Simulation summary

- anatase (titanium dioxide), Y_Ti defect, charge -1: r²SCAN (remark: such values missed their lab check, which had only other elements) initial-state Ti 2p BE shift vs. the perfect crystal (avg. of 4 atoms, 3.1 Å from defect center) -0.24 eV, initial-state Ti 2p BE shift vs. the perfect crystal (avg. of 4 atoms, 3.8 Å from defect center) -0.21 eV